Simulation summary

Compound & Symmetry & Case & Functional & Remark & Result \\
\hline
SiI4 adsorbed on Si-terminated Mo5Si3(110) & - & - & detailed balance with unit sticking on r2SCAN+rVV10//rev-vdW-DF2 & the same calculation in rev-vdW-DF2 missed its lab check on binding energies & log10 of the desorption rate constant in s⁻¹ at 200 °C -10.1; log10 of the desorption rate constant in s⁻¹ at 300 °C -5.3; log10 of the desorption rate constant in s⁻¹ at 400 °C -2.1 \\
Ba₂NiSi₃ & P6̄2m & r2SCAN-optimized geometry & DFT (r2SCAN) & - & ballistic-limit conductance per cross-sectional area, current crossing the (0001) plane 0.414 ×10¹⁵ S/m²; ballistic-limit conductance per cross-sectional area, current crossing the (101̄0) plane 0.120 ×10¹⁵ S/m²; ballistic-limit conductance per cross-sectional area, current crossing the (112̄0) plane 0.120 ×10¹⁵ S/m²; ballistic-limit conductance per cross-sectional area, current crossing the (101̄1) plane 0.390 ×10¹⁵ S/m² \\
aqueous reaction of the OH⁻ ion with HfF₃–OSi(OH)₃ (a molecular model of hafnium silicate) to cleave the Hf–O linkage & - & explicit solvation by 3 extra waters, 1 molar etchant, hydrolytic mechanism & LC-ωPBE-D3(BJ)/SMD//B3LYP-D4 & this method missed its lab check; includes the metal's uptake of water; the metal may hold too few waters; forms with a further bridge, which can be much lower, were left out & free energy of the pre-reaction complex with respect to the isolated reactants at 25 °C -131.2 kJ mol⁻¹; G_rel of the product complex (25 °C, reference: infinitely separated reactants) -115.0 kJ mol⁻¹ \\
a-Ga-Zn-O (cation ratio Ga:Zn = 2:1) & - & O atom (bonded to 3 Ga at 1.85 to 2.07 Å), sample 2, generated by quenching, no defect introduced & LAK on r2SCAN geometries & such values missed their lab check; a learned potential made the glass & ¹⁷O NMR quadrupolar coupling parameter C_Q 3.65 MHz \\
InGaZnO₄ in a low-density amorphous state at 5.53 g/cm³ & - & Ga atom (bonded to 4 O; 3.95 Å from the defect) at an O vacancy (charge +2; the missing O was bonded to 1 Ga and 3 Zn; nearest metals Ga at 2.3 Å, Zn at 2.6 Å, Zn at 3.1 Å, Zn at 3.5 Å and Ga at 3.6 Å) & DFT (r2SCAN) & not checked against measurements; a learned potential made the glass; without the cell's charged background, about 0.2 eV higher per unit of positive charge; with the core hole its sign may differ & initial-state Ga 1s binding energy relative to the average for gallium in the defect-free film 0.25 eV; change in the atom's initial-state Ga 1s binding energy on introducing the defect 0.22 eV \\
bare anatase TiO2(101) & - & F atom (bonded to Ti of the surface) of reacted MoF6 (split into F5Mo (on O and Ti) and F (on Ti)), coverage 0.86 per nm² & HSE06 ΔSCF on r2SCAN+rVV10 geometries & its lab check passed, but had no case like this; other products may be lower & F 1s binding energy (referenced to the vacuum level of the adsorbate-free surface, calibrated to one measured line) 689.48 eV \\
zinc-blende GaAs & F4̄3m & interstitial aluminum atom, defect charge +1, carrier-phonon scattering not included & r2SCAN + T-matrix and Boltzmann transport & this method missed its lab check on dopants that give free carriers; the defect's scattering is probably a little low & phonon thermal conductivity at 300 K and a defect density of 1 × 10¹⁷ cm⁻³ 42.5 W/mK; lattice thermal conductivity (LTC) with 1 × 10^18 defects/cm^3 at T = 300 K 41.8 W/mK; lattice thermal conductivity at 300 K for a defect concentration of 1 × 10¹⁹ cm⁻³ 37.0 W/mK; lattice heat conductivity for 1 × 10²⁰ defects per cubic centimetre at 300 K 22.5 W/mK; phonon heat conductivity for 1 × 10²¹ defects per cubic centimeter at 300 K 9.78 W/mK \\
a-In-Zn-O (cation ratio In:Zn = 1:1) & - & H atom (neighbours Zn at 1.77 Å (which has 3 O), In at 1.86 Å (5 O); nearest O at 2.61 and 2.64 Å; H at 2.19 Å) at an O vacancy holding two H (charge 0; as two H on metals; the missing O was bonded to 3 In and 1 Zn; nearest metals Zn at 1.9 Å, In at 2.1 Å, In at 2.2 Å, In at 2.7 Å and Zn at 3.2 Å) & LAK on r2SCAN geometries & such values missed their lab check, which had only other elements; a learned potential made the glass & nuclear quadrupole coupling constant C_Q of ²H 0.065 MHz; electric field gradient asymmetry parameter 0.13 \\